{"compound": "TaNbWC2", "space_group": "P2/m", "method": "HSE12s", "density of states within about 0.4 eV of the Fermi energy [states/eV per atom]": 0.385, "excess enthalpy over a mechanical mixture of R-3m TaNb2C2 and R-3m TaW2C2 [meV atom⁻¹]": -7.988}
{"compound": "orthorhombic Gd3Pd2Rh4In3", "space_group": "Imm2", "method": "HISS", "density of states within about 0.4 eV of the Fermi energy [states/eV per atom]": 0.423, "spin polarization P close to the Fermi level [%]": 3.77, "maximum local spin moment [μB]": 7.126}
{"compound": "hexagonal MoPd3", "space_group": "P63/mmc", "method": "r2SCAN+SOC", "density of states within about 0.4 eV of the Fermi energy [states/eV per atom]": 0.901}
{"compound": "rhombohedral ZrNb4VN6", "space_group": "R3", "method": "r²SCAN", "density of states within about 0.4 eV of the Fermi energy [states/eV per atom]": 0.309}
{"compound": "rhombohedral MgCdPd3Si", "space_group": "R3m", "method": "WC", "density of states within about 0.4 eV of the Fermi energy [states/eV per atom]": 0.274}
{"compound": "CsCl-type RuGa", "method": "GGA-PBEsol", "density of states within about 0.4 eV of the Fermi energy [states/eV per atom]": 0.842, "G_Hill [GPa]": 103.1, "Hill-averaged Young's modulus [GPa]": 268.6, "C11 [GPa]": 328.7, "C12 [GPa]": 176.2, "C44 [GPa]": 126.2}
{"compound": "trigonal Mg2YLu2In", "space_group": "P3m1", "method": "HSE06", "density of states within about 0.4 eV of the Fermi energy [states/eV per atom]": 0.564, "G_Hill [GPa]": 33.35, "Hill-averaged Young's modulus [GPa]": 82.39, "highest Gamma-point phonon wavenumber of the calculated cell [cm^-1]": 239.8, "excess enthalpy over a mechanical mixture of P-3m1 Mg2Y3In and P-3m1 Mg2Lu3In [meV atom⁻¹]": -3.194, "Poisson's ratio νH in the Hill approximation": 0.235}
{"compound": "hexagonal Ta4Nb3", "space_group": "P6/mmm", "method": "WC", "density of states within about 0.4 eV of the Fermi energy [states/eV per atom]": 1.007}
{"compound": "monoclinic MnCo2Ni2", "space_group": "C2/m", "method": "PBEsol+SOC", "density of states within about 0.4 eV of the Fermi energy [states/eV per atom]": 1.555, "maximum local spin moment [μB]": 2.221, "max. abs. orbital moment on a single atom [μB]": 0.058}
{"compound": "Ca2Co4B4ON", "space_group": "Cmmm", "method": "TASK", "density of states within about 0.4 eV of the Fermi energy [states/eV per atom]": 0.467}
{"compound": "monoclinic Cs2KRbO4Cl2", "space_group": "Cm", "method": "PBEsol+D3(BJ)", "remark": "doubtful: the average over energy may be far from the value at the Fermi level itself, and can even change the other way", "density of states within about 0.4 eV of the Fermi energy [states/eV per atom]": 1.056}
{"compound": "LuNi2Ge2", "space_group": "Fmmm", "method": "r²SCAN", "density of states within about 0.4 eV of the Fermi energy [states/eV per atom]": 0.623, "highest Gamma-point phonon wavenumber of the calculated cell [cm^-1]": 277.2}
{"compound": "monoclinic AgSn2Sb3", "space_group": "Cc", "method": "optB88-vdW", "density of states within about 0.4 eV of the Fermi energy [states/eV per atom]": 0.173}
{"compound": "monoclinic Ti2RuSi2", "space_group": "C2/m", "method": "LDA (VWN)", "density of states within about 0.4 eV of the Fermi energy [states/eV per atom]": 0.732}
{"compound": "triclinic Pd4AuAl", "space_group": "P-1", "method": "optB88-vdW", "density of states within about 0.4 eV of the Fermi energy [states/eV per atom]": 0.600}
{"compound": "HfTiIr2", "space_group": "Imma", "method": "GGA-PBEsol", "density of states within about 0.4 eV of the Fermi energy [states/eV per atom]": 0.710, "G_Hill [GPa]": 65.25, "Hill-averaged Young's modulus [GPa]": 178.4, "highest Gamma-point phonon wavenumber of the calculated cell [cm^-1]": 260.2, "excess enthalpy over a mechanical mixture of Cmmm TiIr and Cmmm HfIr [meV atom⁻¹]": 22.83, "Poisson's ratio νH in the Hill approximation": 0.367}
{"compound": "hexagonal Zr3C2As", "space_group": "P63/mmc", "system": "on the lattice of Ti3C2As", "method": "HSE06", "density of states within about 0.4 eV of the Fermi energy [states/eV per atom]": 0.280}
{"compound": "tetragonal NiPdO2", "space_group": "I4122", "method": "r2SCAN+rVV10", "density of states within about 0.4 eV of the Fermi energy [states/eV per atom]": 0.366}
{"compound": "Mg2CdSc6In3", "space_group": "C2/m", "system": "+2.4% biaxial strain in the (100) plane", "method": "r²SCAN", "density of states within about 0.4 eV of the Fermi energy [states/eV per atom]": 0.817, "strain energy [meV atom⁻¹]": 7.549, "mean biaxial stress (tension positive) [GPa]": 1.708}
{"compound": "monoclinic NbSeS4", "space_group": "C2/c", "method": "EV93", "density of states within about 0.4 eV of the Fermi energy [states/eV per atom]": 0.328}
{"compound": "hexagonal TiAlB4", "space_group": "P6/mmm", "system": "1 + 1 superlattice", "method": "LDA", "density of states within about 0.4 eV of the Fermi energy [states/eV per atom]": 0.233}
{"compound": "tetragonal NbTaC2", "space_group": "P4mm", "method": "MS2", "density of states within about 0.4 eV of the Fermi energy [states/eV per atom]": 0.310}
{"compound": "hexagonal Ni2SnSb", "space_group": "P-6m2", "method": "GGA-PBEsol", "density of states within about 0.4 eV of the Fermi energy [states/eV per atom]": 0.466}
{"compound": "tetragonal Co2MnFe", "space_group": "P4/mmm", "method": "GGA-PBEsol", "density of states within about 0.4 eV of the Fermi energy [states/eV per atom]": 0.686, "spin polarization P close to the Fermi level [%]": 33.65, "highest Gamma-point phonon wavenumber of the calculated cell [cm^-1]": 327.0, "maximum local spin moment [μB]": 2.836}